Computed values

* Ni4TlPb4Bi8 (P21), (010) surface, slab: large: DFT (r2SCAN) energy of hydrogen adsorption with the regularized-restored SCAN (r²SCAN) functional 0.62 eV
* IrNi40CuTe32 (Pm), (001) surface plane: DFT (r2SCAN) energy of hydrogen adsorption with the regularized-restored SCAN (r²SCAN) functional -0.44 eV, energy of sulfur adsorption with the regularized-restored SCAN (r²SCAN) functional 0.35 eV, r2SCAN-calculated ΔΔE_ads(H − S) -0.79 eV
* Pt4Rh3As8P6 (P2/m), (170) surface plane: DFT (r2SCAN) energy of hydrogen adsorption with the regularized-restored SCAN (r²SCAN) functional -0.61 eV
* Zr4Ge3Si4P (Amm2), (001) surface, slab: large: DFT (r2SCAN) energy of hydrogen adsorption with the regularized-restored SCAN (r²SCAN) functional -0.63 eV, energy of sulfur adsorption with the regularized-restored SCAN (r²SCAN) functional -1.35 eV, r2SCAN-calculated ΔΔE_ads(H − S) 0.72 eV